[HSE12s] Zr₅Ru₄Ni in No. 123: density of states within about 0.2 eV of the Fermi level = 0.509 states/eV per atom
[r²SCAN] L12 MnNi₃ in No. 221: spin polarisation near the Fermi level = -25.71 %, largest spin moment on one atom = 3.621 μB [experiment: ordered moment 3.18 μB (for Mn, ordered alloy, average Mn moment)]
[r²SCAN+D4] Ba₂InGa₃O₈ in No. 166 (remark: doubtful: it includes the strain energy of another functional's geometry): energy of formation = -2.17 eV per atom
[PET-OMat-S (machine-learned potential)] zinc-blende aluminum nitride, Na_Al defect, 1 in 27: substitution energy = 6.79 eV
[HLE16] RbNaMgO₂ in No. 15, (001) face, 4.6 Å film: ionization potential = 3.75 eV
[OFR2] Heusler FeCo₂Ge, Sn_Co defect, 1 in 16: density of states within about 0.4 eV of the Fermi level = 0.854 states/eV per atom, spin polarisation near the Fermi level = -60.17 %, net spin moment of the cell = 44.44 μB, largest spin moment on one atom = 2.964 μB
[r²SCAN] YbNi2B2C in I4/mmm, Fe substituting for Ni, 25% Fe (remark: doubtful): lattice constant a = 3.501 Å, lattice constant c = 10.33 Å, mean distance from the doped site to its 4 nearest neighbours = 2.000 Å, change in volume per atom = 0.036 %
[PBEsol] Y₂SnC in No. 166: density of states within about 0.4 eV of the Fermi level = 0.364 states/eV per atom